{"formula": "ordered Cd0.6Hg0.4S0.4Te0.6", "sg": "Cm", "case": "+3% equibiaxial strain in (001), other strain components zero", "xc": "DFT-LDA", "remark": "doubtful", "strain energy per atom [meV atom⁻¹]": 17.18}
{"formula": "rock salt strontium sulphide", "xc": "PBEsol+D3(BJ)", "conduction-band effective mass [m0]": 0.39}
{"formula": "ordered Ge0.75Si1.25C", "sg": "Pm", "case": "biaxially strained by +1.6% in the (100) plane", "xc": "r²SCAN", "distance from silicon to the furthest atom in its first coordination sphere [Å]": 2.483, "strain perpendicular to the (100) plane [%]": -1.352}
{"formula": "Ag2 Pd1 Sn1", "sg": "Pm", "case": "biaxially strained by -1% in the (100) plane", "xc": "CHGNet 0.3.0 (machine-learned potential)", "remark": "doubtful: it relaxed to a cell whose proportions differ from the given one's by over 8%", "average volume per atom [Å3/atom]": 18.7}
{"formula": "ordered Hf0.5Ti0.5RuO4", "sg": "Pm", "case": "at 8 gigapascals", "xc": "LAK", "remark": "doubtful: the average over energy may be far from the value at the Fermi level itself, and can even change the other way", "DOS near E_F (about ±0.4 eV) [states/eV per atom]": 0.459}
{"formula": "BaCaZr2O6", "sg": "P4/mmm", "xc": "GGA-PBE", "remark": "doubtful: it includes the strain energy of another functional's geometry", "ΔE_f [eV/atom]": -3.19}
{"formula": "Ga2NP", "sg": "P3m1", "xc": "PET-MAD-S 1.6 (machine-learned potential)", "average volume per atom [Å3/atom]": 15.5}
{"formula": "hcp niobium metal", "sg": "P63/mmc", "xc": "GGA-PBE", "minimum optical phonon frequency ω_min at the Γ point (imaginary modes negative) [1/cm]": -72.27}
{"formula": "rock salt indium(III) nitride", "sg": "Fm-3m", "xc": "revPBE", "remark": "doubtful: the gap is so narrow that the bands may be crossed or inverted", "calculated E_g (direct) [eV]": 0.885, "lab value": "InN (P63mc): band gap = 0.7 eV (300 K, direct)"}
{"formula": "O6 Ru1 Sn1 Sr2", "sg": "P4/mcc", "xc": "GGA-PBEsol", "calculated energy gap [eV]": 0.00}
{"formula": "Cs2SiCl2F4", "sg": "I4/mmm", "case": "-1% biaxial strain in the (110) plane", "xc": "r²SCAN", "conduction-band effective mass [m0]": 0.51}
{"formula": "zinc blende indium(III) antimonide", "sg": "F-43m", "xc": "PBE+SOC", "calculated energy gap [eV]": 0.00, "lab value": "band gap = 0.17 eV (ZnS type, 298 K)"}
{"formula": "titanium orthosilicate (TiSiO4)", "sg": "Cmmm", "xc": "DFT-LDA", "ΔE_f [eV/atom]": -3.17}
{"formula": "Li2 Mo1 O6 Ti1", "sg": "R3", "xc": "GGA-PBEsol", "remark": "doubtful: it includes the strain energy of another functional's geometry", "ΔE_f [eV/atom]": -2.44}
{"formula": "Ge3 Li1 Sr2", "sg": "Pnnm", "case": "-3% axial strain along [010] at fixed cross-section", "xc": "GGA-PBEsol", "mean nearest-neighbour distance [Å]": 2.744, "minimum first-shell coordination distance d_min of Li [Å]": 2.735, "distance from lithium to the furthest atom in its first coordination sphere [Å]": 2.874}
{"formula": "Ag3 Fe2 O6 Ta1", "sg": "C2/m", "xc": "PBE+U", "average volume per atom [Å3/atom]": 12.9}
{"formula": "K3NaCrCl6", "sg": "R-3m", "case": "at 4 GPa", "xc": "r²SCAN", "lattice parameter a [Å]": 12.07, "c [Å]": 6.395, "crystal density [g/cc]": 2.499, "mean nearest-neighbour distance [Å]": 2.629, "minimum first-shell coordination distance d_min of Cl [Å]": 2.492, "distance from chlorine to the furthest atom in its first coordination sphere [Å]": 2.492}
{"formula": "Al2 As1 B1 Sb2", "sg": "P3m1", "xc": "GGA-PBEsol", "elastic stiffness constant C33 [GPa]": 152.2, "elastic stiffness constant C44 [GPa]": 28.61}
{"formula": "I1 La1 Na1 Sb1", "sg": "P4/mmm", "xc": "GGA-PBE", "remark": "without LO-TO splitting", "maximum zone-center phonon frequency (no LO-TO splitting) [1/cm]": 116}
{"formula": "VCrSi2", "sg": "P21", "xc": "PET-OMat-S (machine-learned potential)", "minimum optical phonon frequency ω_min at the Γ point (imaginary modes negative) [1/cm]": 163.3}
{"formula": "ZnCNi3", "sg": "Pm-3m", "case": "+3% biaxial strain in the (001) plane", "xc": "GGA-PBEsol", "average volume per atom [Å3/atom]": 10.7}
{"formula": "ordered WSe1.5Te0.5", "sg": "P3m1", "case": "P3m1 ordering, 20% unlike pairs", "xc": "PBE+D3(BJ)", "total energy with respect to the P-3m1 configuration with 20% unlike-atom pairs [meV atom⁻¹]": -1.071}
{"formula": "Mo1 O5 Re1", "sg": "Cc", "case": "at 4 gigapascals", "xc": "GGA-PBE", "distance from rhenium to the furthest atom in its first coordination sphere [Å]": 2.051, "(V − V_0)/V_0 [%]": -2.567}
{"formula": "Bi1 Ga1 Ge2 S5", "sg": "P3m1", "xc": "WC", "calculated E_g (direct) [eV]": 0.519}